Calculated properties

When the reaction Al(C2H5)3* + TaF5* → Al(C2H5)3F* + TaF4* on Al-terminated Al3Ta(110) is calculated with r2SCAN+rVV10//rev-vdW-DF2 (remark: the same calculation in rev-vdW-DF2 missed its lab check; only an estimate, as no saddle converged; further bonds break past the saddle), the activation barrier from the separately adsorbed reactants is 0.16 eV. We ran RPBE//rev-vdW-DF2 on hfac* + N₂H₄* → Hhfac* + NH₂NH* on Ir(211) (Hhfac: hexafluoroacetylacetone (enol), hfac: hexafluoroacetylacetonate) and found that its activation barrier from the separately adsorbed reactants is 0.66 eV. We ran r2SCAN+rVV10//rev-vdW-DF2 on the Langmuir–Hinshelwood step cyclo[CCH(O)CHCHCHCH](a) + O(a) → cyclo[CCCH(O)CHCHCH](a) + OH(a) over Ru(101̄1) (remark: the same calculation in rev-vdW-DF2 missed its lab check) and found that its activation barrier from the separately adsorbed reactants is 1.63 eV. We ran r2SCAN+rVV10//rev-vdW-DF2 on *CCH₂CHC + *O → *CCHCHC + *OH on Rh(211) (remark: the same calculation in rev-vdW-DF2 missed its lab check; the slab's lower magnetic state isn't used) and found that its activation barrier from the separately adsorbed reactants is 0.93 eV. We ran optB88-vdW//rev-vdW-DF2 on the reaction Co(EtCp)* + O* → Co(cyclo[C(CHCH3)CHCHCHCH])* + OH* on Co(0001) (remark: the same calculation in rev-vdW-DF2 missed its lab check) and found that its activation barrier from the separately adsorbed reactants is 1.09 eV. When the reaction AlH3* + CuCl* → AlH3Cl* + Cu* on Al-terminated θ-CuAl2(001) is calculated with r2SCAN+rVV10//rev-vdW-DF2 (remark: the same calculation in rev-vdW-DF2 missed its lab check; the saddle is only one stage's, and another may be higher; DFT didn't follow the whole path), the activation barrier from the separately adsorbed reactants is 0.34 eV. We ran r2SCAN+rVV10//rev-vdW-DF2 on the reaction Al(CH3)2* + CuCl* → Al(CH3)2Cl* + Cu* on Cu(111) (remark: the same calculation in rev-vdW-DF2 missed its lab check; the path may rise further; a lower minimum lies just before the saddle; only an estimate, as no saddle converged; the top lies below the separated reactants or products) and found that its activation barrier from the separately adsorbed reactants is -0.03 eV. We ran optB88-vdW//rev-vdW-DF2 on Al(CH₃)₂_ads + MoO₂Br₂_ads → Al(CH₃)₂Br_ads + MoO₂Br_ads over Mo(111) (remark: the same calculation in rev-vdW-DF2 missed its lab check; the barrier may be too low, as DFT didn't follow the whole path) and found that its activation barrier from the separately adsorbed reactants is 0.54 eV. We ran RPBE//rev-vdW-DF2 on the reaction Co(tmeda)Cl2* + Al* → Co(tmeda)Cl* + AlCl* on Al/Co-terminated CoAl(110) (tmeda: tetramethylethylenediamine) (remark: may include the slab's own magnetism; the path may rise further; only an estimate, as no saddle converged; further bonds break past the saddle) and found that its activation barrier from the separately adsorbed reactants is 0.62 eV. We ran optB88-vdW//rev-vdW-DF2 on chlorine-assisted abstraction Si₃H₈* + Cl* → SiH₃SiH₂SiH₂* + HCl* on Ni-terminated δ-Ni₂Si(100) (axes b < a < c) (remark: the same calculation in rev-vdW-DF2 missed its lab check; an adsorbate has partly split; only an estimate, as no saddle converged) and found that its activation barrier from the separately adsorbed reactants is 1.29 eV. When the reaction Rh(acac)3* + H* → Rh(acac)2* + Hacac* on Al/Rh-terminated RhAl(110) (Hacac: acetylacetone (enol), acac: acetylacetonate) is calculated with optB88-vdW//rev-vdW-DF2 (remark: the same calculation in rev-vdW-DF2 missed its lab check; a lower path, on which other bonds change too, may exist; only an estimate, as no saddle converged), the activation barrier from the separately adsorbed reactants is 0.70 eV. We ran optB88-vdW//rev-vdW-DF2 on the MoF₆* + SiI₃* → MoF₅* + SiFI₃* step on the (112) surface of tetragonal MoSi₂ with Si termination (remark: the same calculation in rev-vdW-DF2 missed its lab check; only an estimate, as no saddle converged; further bonds break past the saddle) and found that its activation barrier from the separately adsorbed reactants is 1.27 eV.